Calculated properties

Crystal	Space group	System	Functional	Result	experiment
rhombohedral Y2Ni3Ir	R-3m	element: H	r²SCAN	mean binding energy of H in the voids 0.19 eV per atom; swelling on filling with H 12.3 %; H atoms taken up per formula unit 3; energy above rivals once filled with H 140 meV per atom; volume that each H atom adds 3.9 Å³	-
monoclinic NaNbV2O8	P2_1/m	-	r²SCAN+rVV10	magnetic moment 0.0 μB per atom	-
ZrTi3H4	Fm-3m	-	r²SCAN	density 4.62 g/cm³; cohesive energy 4.00 eV/atom; states at Fermi level 0.767 per eV per atom	-
NbVSe4	P-6m2	-	r²SCAN	theoretical band gap 0.0 eV	-
tetragonal Ag2HgSnS4	I-4	-	r²SCAN+rVV10	theoretical band gap 0.4 eV	Ag2HgSnS4 (orthorhombic): band gap = 1.45 eV (77 K)
tetragonal CaAlN	P4/nmm	-	r²SCAN	volume 16 Å³ per atom	-
orthorhombic SrLaCuCoO5	Pmm2	-	HSE	theoretical least direct gap 2.61 eV; density 6.26 g/cm³	-
tetragonal Rb4RhO4	I4/m	-	r²SCAN	formation energy -1.3 eV per atom	-
TlAlS2	I4/mcm	-	r²SCAN+rVV10	mass that the first step gives off as S 3.1 %	-
trigonal NaCoMoCl6	P312	-	r²SCAN+U	formation energy -1.4 eV per atom	-
RbLiMn2P2	P-3m1	-	r²SCAN+rVV10	formation energy -0.6 eV per atom	-
monoclinic BiCrF8	C2/c	-	r²SCAN+U	theoretical band gap 2.1 eV	-
tetragonal Ca3Mg2B14	I4/mmm	no spin	r²SCAN	bulk modulus 118 GPa	-
monoclinic CuCoMnF6	C2	-	r²SCAN+U	theoretical least direct gap 0.78 eV	-
trigonal SrRhIrO6	P-31c	-	r²SCAN	volume 14 Å³ per atom	-
tetragonal Na4UO5	I4/m	-	HSE	theoretical least direct gap 4.17 eV	-